| Formula | Functional | Remark | Result |
|---|---|---|---|
| one Na atom on a free-standing graphene membrane from which one C atom has been removed | rev-vdW-DF2 on r²SCAN+rVV10 geometries | not checked against measurements | barrier to cross the sheet from its landing position 5.75 eV |
| one Zn atom on free-standing monolayer 1T-HfS2 with one S vacancy in the upper face | rev-vdW-DF2 on r²SCAN+rVV10 geometries | not checked against measurements | through-layer migration barrier for an atom landing on the upper face, relative to its landing site 2.07 eV; E$_{b}$(bottom→top) through the sheet, referenced to the landing site 1.27 eV |
| V/1H-MoS$_{2}$ monolayer with one upper-face S monovacancy (one V atom, no substrate) | rev-vdW-DF2 on r²SCAN+rVV10 geometries | not checked against measurements | through-layer migration barrier for an atom landing on the upper face, relative to its landing site 3.10 eV; E$_{b}$(bottom→top) through the sheet, referenced to the landing site 1.57 eV |
| single Sb atom on Se-deficient freestanding monolayer 1T-HfSe$_{2}$, one Se atom removed from the top surface | r²SCAN+rVV10 | not checked against measurements; may not be converged | through-layer migration barrier for an atom landing on the upper face, relative to its landing site 4.13 eV; E$_{b}$(bottom→top) through the sheet, referenced to the landing site 1.20 eV |
| Ir adatom on a free-standing graphene sheet with a C monovacancy edged by 3 N dopants, one on each rim site | r²SCAN+rVV10 | not checked against measurements; assumes that the spin changes freely; leaving the opening costs more | barrier to cross the sheet from its landing position 2.23 eV |
| Sb adatom on free-standing single-layer 1H-MoS$_{2}$ containing three empty S columns about one ring | r²SCAN+rVV10 | not checked against measurements; leaving the opening costs more | barrier to cross the sheet from its landing position 1.52 eV |
| one Ag atom on free-standing monolayer 1H-WS2 with one W vacancy | rev-vdW-DF2 on r²SCAN+rVV10 geometries | not checked against measurements; leaving the opening costs more | barrier to cross the sheet from its landing position 0.02 eV |
| 1T-PtS$_{2}$ monolayer, free-standing, with adjacent upper-face and lower-face S vacancies at minimum separation and one Pd atom | r²SCAN+rVV10 | not checked against measurements; the empty opening is metastable | barrier to cross the sheet from its landing position 2.33 eV |
| one Y atom on free-standing pristine monolayer InSe | r²SCAN+rVV10 | not checked against measurements; a trap on the path costs more to leave | barrier to cross the sheet from its landing position 1.43 eV |
| one Au atom on free-standing monolayer 1H-WSe2 with a vacancy of one W and three of its Se neighbours (cut from the upper face) | HSE06+rVV10 on r²SCAN+rVV10 geometries | not checked against measurements; leaving the opening costs more | through-layer migration barrier for an atom landing on the upper face, relative to its landing site 0.25 eV; E$_{b}$(bottom→top) through the sheet, referenced to the landing site 0.08 eV; barrier to cross the sheet from its most stable binding site 0.38 eV |
| one Pd atom on free-standing monolayer 1H-MoS2 with a 21.8° tilt boundary of pentagons and heptagons, with Mo-Mo bonds | HSE06+rVV10 on r²SCAN+rVV10 geometries | not checked against measurements | barrier to cross the sheet from its landing position 1.96 eV |
| K/1H-NbS$_{2}$ monolayer with one upper-face S monovacancy (one K atom, no substrate) | r²SCAN+rVV10 on rev-vdW-DF2 geometries | not checked against measurements; noisy, as this method makes the sheet falsely magnetic | through-layer migration barrier for an atom landing on the upper face, relative to its landing site 6.34 eV; E$_{b}$(bottom→top) through the sheet, referenced to the landing site 6.42 eV |